DFT results

We ran DFT-PBE on the (10-11) surface of LaAl2Pb2 (space group P-3m1) (3.6 Å film) and found that its electron work function is 3.79 eV.

We ran DFT-PBE on the (100) surface plane of orthorhombic TaVSe$_4$ (space group Cmmm) (8.7-Å-thick slab) and found that its net magnetization is 0.30 μ_B/atom.

When rhombohedral ScLiTe$_2$ (space group R3m) is calculated with DFT-HSE06, the calculated direct gap E$_g$,dir is 2.688 eV.

We ran DFT-PBE on neutral interstitial O ($\mathrm{O_{i}}$) in alpha-cristobalite SiO$_2$ (24-atom host supercell, O-rich regime) (remark: doubtful: it includes the strain energy of another functional's geometry) and found that its formation energy E$_f$ is 1.97 eV.

When a two-dimensional crystal of rhombohedral ordered GaTe$_{0.5}$Se$_{0.5}$ (space group R3m) (3-layer stack) is calculated with PBE+D3(BJ) (remark: doubtful), the CBM depth below vacuum is 3.90 eV.

We ran LAK on a Se dopant on a N site ($\mathrm{Se_{N}}$) in 3C-AlN (site fraction 1/16) (remark: doubtful) and found that its total spin moment per cell is 0.405 μ_B and its largest local spin magnetic moment μ$_{spin}$ is 0.009 μ_B.

We ran optB88-vdW on the (0001) surface plane of trigonal CuAl$_2$ (space group P$\bar{3}$m1) (18.7-Å-thick slab) and found that its electron work function is 4.34 eV.

When a sheet of SnGeSe2 (space group Pmc21) (3 layers) is calculated with r2SCAN+rVV10 (remark: doubtful), the CBM depth below vacuum is 4.34 eV.

We ran rev-vdW-DF2 on a neutral Te vacancy ($\mathrm{V_{Te}}$) (next to 3 Sb) in rhombohedral BiSnSbTe$_4$ (space group R3m) (supercell size: 28 atoms) and found that its average nearest-neighbor outward relaxation at the defect site is -0.095 angstrom and its greatest distance moved by any host atom is 0.140 angstrom.

When trigonal Zn$_5$Ni$_5$CdCa (space group P3m1) is calculated with DFT-r2SCAN, the DOS within ~0.4 eV of E$_F$ is 0.613 states/eV per atom.

When the (110) surface of GdN (space group Fm-3m) (7.0 Å film) is calculated with DFT-PBEsol, the average nearest-neighbor distance is 2.236 angstrom, the film thickness measured between the outermost atomic centers is 5.092 angstrom and the closest atom–atom distance is 2.226 angstrom.

When the (11-20) surface of In2AsSb (space group P3m1) (4.5 Å film) is calculated with DFT (LDA), the valence band maximum below the vacuum level is 5.35 eV.

We ran SCAN on the (100) surface plane of orthorhombic AgLiF$_2$ (space group Pmn2$_1$) (9.4-Å-thick slab) (remark: doubtful: it includes the strain energy of another functional's geometry) and found that its surface energy γ is 0.42 J m⁻².

We ran HSE06@PBE on the (010) surface plane of orthorhombic SnSi$_2$Ge$_3$ (space group Imm2) (hydrogen-terminated film, 6.1 Å thick) and found that its calculated band gap E$_g$ is 1.56 eV.

When orthorhombic Fe$_2$BaS$_3$ (space group Cmcm) is calculated with SevenNet-0 (machine-learned potential), the formation energy is -1.03 eV/atom.

We ran DFT (LDA) on Ag2F (space group P-3m1) and found that its DOS within ~0.2 eV of E$_F$ is 0.120 states/eV per atom.

We ran DFT-r2SCAN on a neutral Zr vacancy ($\mathrm{V_{Zr}}$) in hexagonal ordered Hf$_{0.5}$Zr$_{0.5}$N (space group P$\bar{6}$m2) (36-atom cell, chemical potentials of the pure elements) and found that its formation energy E$_f$ is 3.81 eV.

We ran HSEsol on a sheet of HfSSe (space group P21/m) (1 layer) and found that its valence band maximum below the vacuum level is 6.36 eV.

We ran DFT (LDA) on orthorhombic PdPtGeSi (space group Pmn2$_1$) and found that its DOS within ~0.2 eV of E$_F$ is 0.247 states/eV per atom.

When a neutral C interstitial in YC6 (space group P63/mmc) (42-atom cell, C-rich) is calculated with DFT-PBEsol, the formation energy E$_f$ is 2.62 eV.

We ran DFT-PBEsol on cubic Pa$_4$S$_7$O (space group P$\bar{4}$3m) and found that its formation energy is -1.78 eV/atom.

When a neutral Ti vacancy ($\mathrm{V_{Ti}}$) in tetragonal ordered Hf$_{0.5}$Ti$_{0.5}$N (space group P4/mmm) (+2% biaxial (001) strain, 32-atom supercell, elemental reference states) is calculated with DFT-PBE (remark: doubtful: it includes the strain energy of another functional's geometry), the formation energy E$_f$ is 2.25 eV.

When MnCoO3 (space group R-3) is calculated with WC (remark: not the ground state), the DOS within ~0.4 eV of E$_F$ is 0.588 states/eV per atom, the DOS spin polarization near E$_F$ is -66.02 % and the largest local spin magnetic moment μ$_{spin}$ is 2.508 μ_B.

We ran DFT (LDA) on the (11-20) surface of Cd2AsCl (space group P3m1) (9.0 Å film) and found that its CBM depth below vacuum is 4.76 eV.

We ran DFT-PBE on Cd substituting for Li in NaLiN2O6 (space group R-3) (1 in 4) and found that its unit-cell parameter a is 4.973 angstrom, its cell parameter along the c axis is 16.70 angstrom, its average bond length at the dopant site (6 nearest neighbors) is 2.348 angstrom and its relative variation of the volume per atom is 4.207 %.

We ran DFT-PBE on the (11$\bar{2}$0) surface plane of rhombohedral ordered Mg$_{0.8}$Cd$_{0.2}$S (space group R3m) (8.1-Å-thick slab) and found that its CBM depth below vacuum is 3.55 eV.

When tetragonal ScLaSi (space group I4/mmm) is calculated with MACE-MPA-0 (machine-learned potential), the average volume per atom is 25.0 A^3/atom.

When the (100) surface of LiC (space group Immm) (9.1 Å film) is calculated with LAK, the CBM depth below vacuum is 2.39 eV.

We ran PBE0@PBE on a sheet of Sn2S3Se (space group Pmc21) (1 layer) and found that its calculated band gap E$_g$ is 2.50 eV.

When neutral Cu at an interstitial site ($\mathrm{Cu_{i}}$) in rhombohedral ZnSiN$_2$ (space group R3m) (28-atom cell, chemical potentials of the pure elements) is calculated with DFT-PBE, the formation energy E$_f$ is 4.93 eV.

We ran r2SCAN+D3(BJ) on a two-dimensional crystal of trigonal ordered In$_{0.5}$Ga$_{0.5}$Se (space group P3m1) (4-layer stack) (remark: doubtful) and found that its CBM depth below vacuum is 4.98 eV.

When Ge substituting for Sn (6-fold site) in Co3Sn2S2 (space group R-3m) (1 in 8) is calculated with DFT-PBE, the substitution energy E$_{sub}$ is 0.39 eV.